[r2SCAN] Fe2IrSi [P4mm, no. 99]: unscreened Drude plasma frequency ħω_p = 4.43 eV, minimum unscreened plasma energy over polarizations = 3.62 eV, lowest plasmon excitation energy = 22.46 eV, plasmonic FOM (−Re ε/Im ε) at 633 nm = 0.14, solar absorptance αs (opaque) = 43 %, T_lum (film thickness 10 nm) = 22 %
[r²SCAN+U] BiNiO6Sc2 [R3, no. 146]: VB1–VB2 splitting in the spin channel of the VBM = 0.90 eV
[HSE06] CaInMoF6 [P-31c]: size of the largest magnetic moment inside any molybdenum atomic sphere = 1.76 μB
[r2SCAN] Pt7Y [Fm-3m, no. 225]: imaginary dielectric function ε2 (interband only) at 0.5 eV = 181, imaginary dielectric function ε2 (interband only) at 0.75 eV = 78, imaginary dielectric function ε2 (interband only) at 1 eV = 39, imaginary dielectric function ε2 (interband only) at 1.25 eV = 27, imaginary dielectric function ε2 (interband only) at 1.5 eV = 21, imaginary dielectric function ε2 (interband only) at 2 eV = 13
[r2SCAN] Co2Fe5 [I4/mmm, no. 139]: intraband plasma frequency = 6.05 eV, root-mean-square Fermi velocity = 6.86 ×10⁵ m/s, figure of merit ρ0λ = 11.5 ×10⁻¹⁶ Ω m², minimum plasma energy ħω_p = 6.00 eV, largest principal plasma frequency = 6.15 eV, best-axis ρλ = 10.8 ×10⁻¹⁶ Ω m²
[r2SCAN] Al3Cu3Sc2Zr [Amm2, no. 38]: formation energy from the elements = -0.49 eV per atom
[r2SCAN] MnNPTh [P4/nmm, no. 129]: effective mass of holes in the a–b plane = 0.99 m_0, hole effective mass along the c axis = 2.6 m_0
[r²SCAN+U] BaFe3Mn3O11 [Cmcm, no. 63]: bulk modulus B0 = 178 GPa
[r²SCAN+U] LiCdMoF6 [P-31c]: effective mass of holes in the a–b plane = 8.3 m_0, hole effective mass along the c axis = 12 m_0
[r2SCAN] Ga3Pt2Y [P6/mmm, no. 191]: formation energy from the elements = -0.86 eV per atom
[r2SCAN] Eu2InPt2 [C2/c, no. 15]: unsigned quadrupole coupling constant (QCC) of In = 116 MHz, highest-frequency In NQR line = 19.2 MHz
[r2SCAN] HfRu6Ti5 [Immm, no. 71]: ratio of absorption cross-section to particle volume for a small sphere suspended in water at wavelengths of 400 to 700 nm = 6.8 μm²/μm³, ratio of absorption cross-section to particle volume for a small sphere suspended in water at wavelengths of 700 to 1350 nm = 3.0 μm²/μm³
[r²SCAN+rVV10] MnSe5SnSr2 [Cmc2_1, no. 36]: n-type DOS effective mass = 0.22 m_0, effective conduction band density of states (300 K) = 2.6e+18 cm⁻³, separation between the lowest conduction band and the next one of the same spin = 0.47 eV, hole eff. mass = 2.2 m_0, hole density-of-states effective mass = 3.4 m_0, valence band effective density of states Nv at 300 K = 1.6e+20 cm⁻³
[r2SCAN] Ga2SnSr5 [I4/mcm, no. 140]: μ_Ga = 0.04 μB
[r2SCAN] Co2HfZn [Fm-3m, no. 225]: DOS(EF) = 0.43 per eV per atom
[r²SCAN+rVV10] S27Sb17 [P1, no. 1]: average Sb Bader charge = 1.27 e, average S Bader charge = -0.80 e
[r²SCAN+rVV10 shifted to the HSE06 gap] BrO2PbTl [P2_1/m, no. 11]: nb(589 nm) = 2.47, refractive index at 589 nm in a direction 38° from the a axis = 2.63, principal index of refraction at λ = 589 nm with vibration direction 48° from c = 2.84
[r²SCAN+rVV10] K2Li2NpTe4 [C2/m, no. 12]: band center ε_5s − E_VBM of occupied Te states = -9.78 eV, Te 5p orbital occupancy per atom = 4.8, band center ε_5p − E_VBM of occupied Te states = -1.33 eV
[r2SCAN] SrAu10Zn2 [Fmmm]: unsigned quadrupole coupling constant (QCC) of Zn = 10.1 MHz, highest-frequency Zn NQR line = 2.98 MHz
[r²SCAN+U] F12K2Ni3Pd [R-3m, no. 166]: formation energy from the elements = -2.25 eV per atom
[r²SCAN+rVV10] Ho2Se6Tl3Tm [C2/m, no. 12]: n-type DOS effective mass = 2.4 m_0, effective conduction band density of states (300 K) = 9.5e+19 cm⁻³, energy of the next conduction band above the lowest one = 0.03 eV, hole eff. mass = 0.28 m_0, hole density-of-states effective mass = 0.31 m_0, valence band effective density of states Nv at 300 K = 4.4e+18 cm⁻³
[r2SCAN] Cu2SSe3 [Pm, no. 6]: average Cu Bader charge = 0.57 e, average Se Bader charge = -0.21 e, average S Bader charge = -0.50 e
[r2SCAN] Al2Cu5V [P4/mmm, no. 123]: DOS(EF) = 0.20 per eV per atom
[r²SCAN+rVV10] MnRa3S6Th [R-3c, no. 167]: principal EFG component Vzz at the Th site = -47.1 ×10²¹ V/m², quadrupole asymmetry parameter for thorium = 0.00, unsigned quadrupole coupling constant (QCC) of Th = 3539 MHz, highest-frequency Th NQR line = 1062 MHz, principal EFG component Vzz at the S site = 1.57 ×10²¹ V/m², quadrupole asymmetry parameter for sulfur = 0.44